DFT results

TiTa2V2B6 (space group Cmmm, orthorhombic) was studied in r²SCAN (remark: metallic, and in good metals electrons carry most of the heat), where its B/G ratio equals 1.19, its longitudinal acoustic velocity equals 8.20 km/s, its transverse elastic wave velocity v_t equals 5.16 km/s, its average elastic wave velocity v_m equals 5.68 km/s, its θ_D equals 793 K and its minimum lattice thermal conductivity κ_min equals 2.3 W/m·K.

VRh2Zn (space group Pmmm, orthorhombic) was studied in r²SCAN (remark: metallic, and in good metals electrons carry most of the heat), where its B/G ratio equals 2.76, its longitudinal acoustic velocity equals 5.67 km/s, its transverse elastic wave velocity v_t equals 2.80 km/s, its average elastic wave velocity v_m equals 3.14 km/s, its θ_D equals 394 K and its minimum lattice thermal conductivity κ_min equals 1.1 W/m·K.